With PET-OMAD-S (machine-learned potential), we obtain for a neutral Zr vacancy defect (Vac_{Zr}) (12-fold site) in Zr₃B₄ in Immm, no. 71 (B-rich case, periodic cell with 35 atoms) a formation energy of 3.89 eV.

With DFT-r2SCAN, we obtain for a neutral Ti vacancy defect (Vac_{Ti}) (site 5 of 5) in Ir₃Ti₄ in P1̄, no. 2 (Ti-rich case, periodic cell with 28 atoms) a formation energy of 2.59 eV.

With DFT-HSE06, we obtain for a neutral As vacancy defect (Vac_{As}) (site 3 of 3) in AuNi₃La₂As₄ in P4̄m2, no. 115 (vs. pure elements, 40 atoms/cell) (remark: doubtful: it includes the strain energy of another functional's geometry) a formation energy of 1.50 eV.

With DFT-HSE06, we obtain for a neutral Fe-on-Si antisite in FeAlSi in I4mm (27-atom cell, from the pure elements) (remark: doubtful: it includes the strain energy of another functional's geometry) a formation energy of -0.02 eV.

Calculations on a neutral Sc vacancy defect (Vac_{Sc}) (site 2 of 2) in GaSc₃Y₂N₆ in C2/m, no. 12 (vs. pure elements, 36 atoms/cell) with r2SCAN+D3(BJ) (remark: doubtful: it includes the strain energy of another functional's geometry) yield a formation energy of 9.88 eV.

Calculations on a neutral Ni-on-Si antisite defect (Ni_{Si}) in NiHf₂Si₂ in P4/mbm, no. 127 (vs. pure elements, 30 atoms/cell) with r2SCAN+rVV10 (remark: doubtful: it includes the strain energy of another functional's geometry) yield a formation energy of 0.79 eV.

Calculations on a neutral Pd vacancy defect (Vac_{Pd}) in PdPt₆Ru in P4/mmm, no. 123 (vs. pure elements, 32 atoms/cell) with PET-OMAD-S (machine-learned potential) yield a formation energy of 1.16 eV.

Calculations on the neutral N interstitial (Nᵢ) in TiZrCSe in P6̄m2, no. 187 (vs. pure elements, 32 atoms/cell) with DFT-r2SCAN yield a formation energy of 1.55 eV.